Crystal, Symmetry, System, Theory, Remark, Result
Al2O3 on Si(001), -, O atom (bonded to 2 Al at 1.69 to 1.71 Å with an angle of 121°; 2.5 Å into the amorphous Al2O3 from the interface) in a stack, PBEsol ΔSCF on HSE06 geometries, atoms' shifts narrowly missed their lab check; one small model of the interface, "E_B − ⟨E_B⟩ for O 1s (average taken inside the amorphous Al2O3) -1.11 eV; O 1s XPS shift (initial-state part, referenced to the average peak position inside the amorphous Al2O3 film) -0.90 eV; total minus initial-state O 1s core-level shift (both relative to the mean line inside the amorphous Al2O3) -0.21 eV"
HfSiO4, I41/amd, "interstitial H next to interstitial H, charge -2, atom: O with 1 Si at 1.73 Å and 2 Hf at 2.08 to 2.10 Å, 2.1 Å from the defect", HSE06 ΔSCF on r2SCAN geometries, such values missed their lab check, O 1s binding energy shift with respect to the pristine bulk -1.72 eV
amorphous ZrO2 on amorphous Al2O3, -, O atom (bonded to 3 Al at 1.78 to 1.97 Å; 2.4 Å from the defect's centre; 1.6 Å into the amorphous Al2O3 from the interface) at an O vacancy (charge 0; 0.3 Å into the amorphous Al2O3 from the interface) in a stack, HSE06 ΔSCF, atoms' shifts narrowly missed their lab check; one small model of the interface; includes this model's interface dipole, O 1s binding energy shift relative to the average inside the defect-free amorphous ZrO2 1.08 eV
Al2O3-covered Al0.25Ga0.75N(0001), -, O atom (bonded to 3 Al at 1.82 to 1.91 Å; 5.2 Å from the defect's centre; 1.4 Å into the amorphous Al2O3 from the interface at the N face (000-1) of Al0.25Ga0.75N) at an O vacancy (charge +2; 2.9 Å into the amorphous Al2O3 from the interface at the N face (000-1) of Al0.25Ga0.75N) in a stack, r2SCAN ΔSCF on HSE06 geometries, atoms' shifts narrowly missed their lab check; one small model of the interface; the glass has partly ordered; includes a wider rearrangement of the stack; atoms move off their sites, O 1s binding energy shift relative to the average inside the defect-free amorphous Al2O3 1.56 eV
non-crystalline SiO2 carrying 4.1 OH per nm² of surface, -, "O atom (in CO2; bonded to C) of reacted CO2 (inserted into a surface Si-O bond), adsorption density 0.69 nm⁻²", r2SCAN ΔSCF on r2SCAN+rVV10 geometries, "not checked against measurements; one small patch, and a learned potential made the glass; the surface is metastable, as it has a lower form; other products may be lower", chemical shift ΔE_b of the oxygen 1s binding energy relative to oxygen bonded to carbon in CO2 vapour -3.02 eV; initial-state contribution to the O 1s core-level shift relative to O bonded to C in gas-phase CO2 -1.22 eV; O 1s final-state shift (screening part only) vs. C-bonded O in CO2(g) -1.80 eV
amorphous Al2O3 on amorphous SiO2, -, O atom (bonded to 3 Al at 1.79 to 1.90 Å; 3.4 Å from the defect's centre; 3.8 Å into the amorphous Al2O3 from the interface) at an O vacancy (charge +2; 4.4 Å into the amorphous Al2O3 from the interface) in a stack, HSE06 ΔSCF, atoms' shifts narrowly missed their lab check; one small model of the interface; includes a wider rearrangement of the stack, O 1s binding energy shift relative to the average inside the defect-free amorphous Al2O3 1.18 eV
amorphous In-Ga-Zn-O (In:Ga:Zn = 4:2:3), -, "O atom (neighbours Ga at 1.82 Å (which has 4 O), Zn at 1.99 Å (5 O), In at 2.08 Å (6 O); 3.38 Å from the defect) at an O vacancy (charge 0; the missing O was bonded to 1 In and 2 Ga; nearest metals Ga at 1.5 Å, In at 1.7 Å, Ga at 2.9 Å, In at 3.0 Å and Zn at 3.2 Å)", r2SCAN ΔSCF, not checked against measurements; a learned potential made the glass, ΔE_B(O 1s) with respect to the pristine-film O average -0.22 eV
amorphous In-Ga-Zn-O (In:Ga:Zn = 2:2:1), -, "O atom (of a hydroxyl; neighbours In at 2.15 Å (which has 5 O), In at 2.22 Å (7 O); H at 0.980 Å; 0.98 Å from the defect) at interstitial H (charge -1; as a hydroxyl; nearest metals Zn at 2.4 Å, In at 2.7 Å, In at 2.8 Å, Ga at 2.9 Å and In at 3.1 Å)", HSE06 ΔSCF on r2SCAN geometries, "a learned potential made the glass; metals trap two of the electrons, and in HSE06 such forms are almost never as stable as charge +1; without the cell's charged background, about 0.2 eV higher per unit of positive charge", ΔE_B(O 1s) with respect to the pristine-film O average 0.46 eV
"clean (010)-oriented NiSi surface (Pnma convention, b shorter than a and c)", -, "O atom (bonded to 2 Si and Ni of the surface) of reacted O3 (split into O (on Si) and 2 × O (on Ni and Si)), adsorption density 0.89 nm⁻²", PBEsol ΔSCF on r2SCAN+rVV10 geometries, "not checked against measurements; the thin slab distorts; the surface is metastable, as it has a lower form; other products may be lower", "core-level O 1s binding-energy shift (relative to O bonded to 2 O in gaseous O3, after adding the adsorbate-free surface's work function) -11.32 eV"
amorphous In-Ga oxide (In:Ga = 3:1), -, "O atom (neighbours In at 2.07 Å (which has 6 O), In at 2.07 Å (5 O), In at 2.11 Å (6 O)), defect-free, quenched sample 4", r2SCAN ΔSCF, not checked against measurements; a learned potential made the glass, ΔE_B(O 1s) with respect to the pristine-film O average -0.35 eV
"La2O3(0001) (hexagonal phase, clean surface)", -, surface O atom (bonded to 3 La; level with the surface's top heavy atom; one of 9 alike), r2SCAN ΔSCF on r2SCAN+rVV10 geometries, "its lab check passed, but had no case like this; the substrate's O line converged slowly; a little less sure, as it converged slowly", ΔE_B(O 1s) relative to the substrate line -0.03 eV; O 1s final-state shift vs. the substrate line 0.12 eV
hydroxylated m-HfO2(-111) with terminal and bridging OH coverages of 2.3 and 2.3 nm⁻², -, "O atom (in H2HfO2; bonded to H and Hf, and to Hf of the surface) of the adsorbed product of the step O-H* + O-Hf(OH)3* → (O)2Hf(OH)2* + H2O (earlier: HfCl4 binds at O-H and loses Cl as HCl, then H2O replaces the grafted group's Cl with OH, releasing HCl (three times)), adsorption density 0.76 nm⁻²", HSE06 ΔSCF on r2SCAN+rVV10 geometries, not checked against measurements; the product may have lower forms, ΔBE(O 1s) vs. gas-phase H2O (reference O bonded to 2 H) -2.53 eV
amorphous In-Ga-Zn oxide (In:Ga:Zn = 1:1:2), -, "O atom (neighbours Ga at 1.83 Å (which has 4 O), Zn at 2.16 Å (5 O), Zn at 2.18 Å (5 O), In at 2.19 Å (5 O); 3.35 Å from the defect) at an O vacancy (charge +2; the missing O was bonded to 2 In and 2 Zn; nearest metals Zn at 1.7 Å, In at 2.6 Å, Ga at 3.0 Å, Zn at 3.1 Å and Zn at 3.2 Å)", HSE06 ΔSCF on r2SCAN geometries, "not checked against measurements; a learned potential made the glass; includes a lasting rearrangement of the glass; without the cell's charged background, about 0.2 eV higher per unit of positive charge", ΔE_B(O 1s) with respect to the pristine-film O average 0.58 eV
m-ZrO2, -, "O-site vacancy, charge 0, on the O site with 4 Zr at 2.15 to 2.27 Å, atom: O with 4 Zr at 2.12 to 2.34 Å, 2.5 Å from the defect", HSE06 ΔSCF on r2SCAN geometries, such values missed their lab check, oxygen 1s core-electron binding energy minus its value at the same site in the defect-free lattice 0.08 eV; O 1s XPS chemical shift vs. the mean of all oxygen sites in the defect-free crystal 0.33 eV
amorphous InGaZnO4 (cooled at 270 K/ps), -, "O atom (neighbours Ga at 1.86 Å (which has 4 O), In at 2.16 Å (5 O), Zn at 2.18 Å (4 O), In at 2.18 Å (4 O); 2.62 Å from the defect) at an O vacancy holding one H (charge +1; as H on metal; the missing O was bonded to 2 In and 1 Zn; nearest metals Zn at 1.9 Å, In at 2.1 Å, In at 2.3 Å, Ga at 3.2 Å and Ga at 3.3 Å)", HSE06 ΔSCF on r2SCAN geometries, "not checked against measurements; a learned potential made the glass; without the cell's charged background, about 0.2 eV higher per unit of positive charge", ΔE_B(O 1s) with respect to the pristine-film O average 0.38 eV
amorphous In-Ga-Zn-O (In:Ga:Zn = 3:2:1), -, "O atom (neighbours Ga at 1.92 Å (which has 5 O), In at 2.17 Å (6 O), In at 2.20 Å (5 O), In at 2.32 Å (5 O)), non-defective cell, melt-quench realization 1", LAK ΔSCF on r2SCAN geometries, not checked against measurements; a learned potential made the glass, ΔE_B(O 1s) with respect to the pristine-film O average -0.06 eV
SiO2/Ge(001) interface, -, O atom (bonded to 2 Si at 1.61 to 1.63 Å with an angle of 131°; 1.1 Å into the amorphous SiO2 from the interface) in a stack, PBEsol ΔSCF on HSE06 geometries, atoms' shifts narrowly missed their lab check; one small model of the interface, "E_B − ⟨E_B⟩ for O 1s (average taken inside the amorphous SiO2) -0.58 eV; O 1s XPS shift (initial-state part, referenced to the average peak position inside the amorphous SiO2 film) -0.07 eV; total minus initial-state O 1s core-level shift (both relative to the mean line inside the amorphous SiO2) -0.51 eV"
ZnO, -, "Zn-site Li, charge -1, atom: O with 3 Zn at 1.92 to 1.93 Å and 1 Li at 1.98 Å, 2.0 Å from the defect", PBEsol ΔSCF on r2SCAN geometries, such values missed their lab check, O 1s binding energy shift with respect to the pristine bulk -0.94 eV
amorphous In-Ga-Zn-O (In:Ga:Zn = 1:2:1), -, "O atom (neighbours Ga at 1.86 Å (which has 5 O), Zn at 1.91 Å (4 O), In at 2.06 Å (5 O); 2.53 Å from the defect) at an O vacancy (charge +2; the missing O was bonded to 1 In and 2 Ga; nearest metals In at 1.8 Å, Ga at 1.9 Å, Ga at 2.2 Å, Ga at 3.5 Å and Zn at 3.7 Å)", r2SCAN ΔSCF, "not checked against measurements; a learned potential made the glass; includes a lasting rearrangement of the glass; without the cell's charged background, about 0.2 eV higher per unit of positive charge", ΔE_B(O 1s) with respect to the pristine-film O average -0.48 eV
amorphous In-Ga-Zn-O (In:Ga:Zn = 3:1:2), -, "O atom (neighbours Zn at 1.95 Å (which has 4 O), Ga at 1.96 Å (5 O), Zn at 1.97 Å (4 O), Zn at 2.07 Å (4 O)), non-defective cell, melt-quench realization 7", LAK ΔSCF on r2SCAN geometries, not checked against measurements; a learned potential made the glass, ΔE_B(O 1s) with respect to the pristine-film O average 0.53 eV
amorphous In-Ga-O with In:Ga = 1:2, -, "O atom (neighbours Ga at 1.81 Å (which has 5 O), Ga at 1.87 Å (5 O), In at 2.05 Å (7 O)), non-defective cell, melt-quench realization 1", r2SCAN ΔSCF, not checked against measurements; a learned potential made the glass, ΔE_B(O 1s) with respect to the pristine-film O average -0.22 eV
pristine Rh(111), -, "O atom (bonded to H and C) of intact adsorbed HCOOH, adsorption density 1.01 nm⁻²", RPBE ΔSCF on r2SCAN+rVV10 geometries, "not checked against measurements; at best metastable, as a reacted form is lower", "XPS chemical shift of O 1s vs. O bonded to H and C in the free HCOOH molecule, corrected by adding the adsorbate-free surface's work function -2.54 eV"
a-Al2O3-coated a-InGaZnO4, -, O atom (bonded to 2 Ga at 1.78 to 1.93 Å and 1 Al at 1.92 Å; 2.7 Å from the defect's centre; 0.7 Å into the amorphous InGaZnO4 from the interface) at an O vacancy with added F (charge +1; 2.3 Å into the amorphous InGaZnO4 from the interface) in a stack, PBEsol ΔSCF on HSE06 geometries, atoms' shifts narrowly missed their lab check; one small model of the interface, "defect-induced shift in the O 1s binding energy of the same atom 0.87 eV; initial-state part of the defect-induced O 1s BE shift (same atom, with vs. without the defect) 0.79 eV; O 1s chemical shift due to final-state effects, relative to the same atom in the defect-free system 0.08 eV"
bixbyite In2O3, -, "Al–H defect pair (Al_In–H_i), charge +1, on the In site with 6 O at 2.18 Å, atom: O with 1 H at 0.98 Å, 1 Al at 2.05 Å, 3 In at 2.29 to 2.62 Å and 1 O at 2.59 Å, 1.0 Å from the defect", HSE06 ΔSCF on r2SCAN geometries, such values missed their lab check, O 1s binding energy shift with respect to the pristine bulk 2.19 eV
amorphous In-Ga-Zn-O (In:Ga:Zn = 1:3:2), -, "O atom (neighbours Ga at 1.85 Å (which has 4 O), Ga at 1.87 Å (4 O), In at 2.13 Å (5 O)), non-defective cell, melt-quench realization 7", r2SCAN ΔSCF, not checked against measurements; a learned potential made the glass, ΔE_B(O 1s) with respect to the pristine-film O average 0.35 eV
amorphous In-Ga-Zn oxide (In:Ga:Zn = 5:1:3), -, "O atom (neighbours Zn at 1.92 Å (which has 4 O), In at 2.12 Å (6 O), In at 2.17 Å (6 O); 2.61 Å from the defect) at interstitial H (charge -1; as H on metal; nearest metals Zn at 1.7 Å, In at 1.7 Å, Zn at 2.5 Å, In at 3.1 Å and In at 3.3 Å)", HSE06 ΔSCF on r2SCAN geometries, "not checked against measurements; a learned potential made the glass; usually not the lowest form at this charge; without the cell's charged background, about 0.2 eV higher per unit of positive charge", ΔE_B(O 1s) with respect to the pristine-film O average -0.98 eV
(001)-oriented monoclinic HfO2 between (001)-oriented Ti3AlC electrodes, -, O atom (bonded to 1 Al at 1.87 Å and 2 Hf at 2.02 to 2.21 Å; 1.7 Å into the monoclinic HfO2(001) from the electrode's outer plane) in a stack, LAK ΔSCF on r2SCAN geometries, atoms' shifts narrowly missed their lab check; one small model of the interface; the stack's own moments are left out; the shift's zero is unsure by a few tenths of an eV, O 1s CLS vs. mean BE in m-HfO2(001) at 3–5.5 Å from the metal -0.78 eV
clean CoSi2(111) with the surface stacking sequence Si/Co/Si, -, "O atom (bonded to H and C) of intact adsorbed HCOOH, adsorption density 0.91 nm⁻²", r2SCAN ΔSCF on r2SCAN+rVV10 geometries, "not checked against measurements; at best metastable, as a reacted form is lower", "XPS chemical shift of O 1s vs. O bonded to H and C in the free HCOOH molecule, corrected by adding the adsorbate-free surface's work function -2.08 eV; initial-state part of the O 1s shift (relative to O bonded to H and C in gaseous HCOOH, after adding the adsorbate-free surface's work function) 1.75 eV; final-state (screening) part of the O 1s shift (relative to O bonded to H and C in gaseous HCOOH, after adding the adsorbate-free surface's work function) -3.83 eV"
amorphous In-Ga-Zn-O (In:Ga:Zn = 2:1:1), -, "O atom (neighbours Ga at 1.83 Å (which has 4 O), Zn at 2.05 Å (4 O), In at 2.10 Å (6 O), Ga at 2.25 Å (5 O)), non-defective cell, melt-quench realization 6", LAK ΔSCF on r2SCAN geometries, not checked against measurements; a learned potential made the glass, ΔE_B(O 1s) with respect to the pristine-film O average -0.02 eV
"bare Ge(100), with buckled dimers (p(2×2))", -, "O atom (bonded to C, and to Ge of the surface) of intact adsorbed HCOOH, coverage 0.78 per nm²", r2SCAN ΔSCF on r2SCAN+rVV10 geometries, "not checked against measurements; less sure, as electrons probably drifted into a level that the hole pulls down", chemical shift ΔE_b of the oxygen 1s binding energy relative to oxygen bonded to carbon in HCOOH vapour -0.88 eV; O 1s final-state shift (screening part only) vs. C-bonded O in HCOOH(g) -2.92 eV
pristine AlN (10-10) facet, -, "O atom (bonded to H and C, and to Al of the surface) of intact adsorbed acetylacetone (enol), adsorption density 1.08 nm⁻²", r2SCAN ΔSCF on r2SCAN+rVV10 geometries, "not checked against measurements; at best metastable, as a reacted form is lower", core-level O 1s binding-energy shift (relative to O bonded to H and C in gaseous Hacac) 0.20 eV; initial-state part of the O 1s shift (relative to O bonded to H and C in gaseous Hacac) 1.53 eV; final-state (screening) part of the O 1s shift (relative to O bonded to H and C in gaseous Hacac) -1.33 eV
a-Al2O3-coated a-InGaZn4O7, -, O atom (bonded to 2 Al at 1.73 to 1.78 Å and 1 Zn at 2.10 Å; 2.6 Å from the defect's centre; 0.2 Å into the amorphous InGaZn4O7 from the interface) at C on O's site with added H (charge -1; 1.6 Å into the amorphous InGaZn4O7 from the interface) in a stack, HSE06 ΔSCF, atoms' shifts narrowly missed their lab check; one small model of the interface; a lower structure may be missing, defect-induced shift in the O 1s binding energy of the same atom -0.69 eV